DFT results

| crystal | symmetry | system | method | work function Φ [eV] |
|---|---|---|---|---|
| Ta$_2$Nb$_5$ | - | thin film exposing the (0001) face, ~13 Å thick ({111} of the parent cubic lattice), outermost Ta replaced by Ti | DFT-HSE06 | 3.50 |
| Cu$_8$Ge | I4/mmm, No. 139 | (100) facet, 11.4 Å thick | DFT-r2SCAN | 4.38 |
| LaPdGe$_2$ | Cmcm, No. 63 | (001) facet, 8.8 Å thick | r2SCAN+D3(BJ) | 3.80 |
| Y6Al2O | Fm-3m | (111) surface, 10.9 Å film | HISS | 3.60 |